Calculated properties

r2SCAN run on beta-silicon nitride, oxygen interstitial defect adjacent to an oxygen interstitial defect, net spin 1 μB at charge -1 and 0 μB at charge -2 (remark: from an extrapolated curve; such barriers missed their lab check, and real ones can be far lower) finished: Marcus barrier for electron capture in charge state -1 = 0.44 eV, Eb,p (classical, CC diagram, q = -2 before capture) = 0.08 eV, Marcus hole-capture barrier, q = -2 = 0.05 eV
LAK on r2SCAN geometries run on amorphous indium gallium zinc oxide with an atomic ratio of In:Ga:Zn = 2:3:1, O atom (bonded to 1 In, 1 Ga and 1 Zn; 3.28 Å from the defect) at an O vacancy (charge 0; the missing O was bonded to 1 In and 2 Ga; nearest metals Ga at 1.5 Å, In at 1.9 Å, Ga at 2.4 Å, Ga at 3.3 Å and Ga at 3.7 Å) (remark: such values missed their lab check; a learned potential made the glass) finished: ¹⁷O quadrupole coupling constant (C_Q) = 4.26 MHz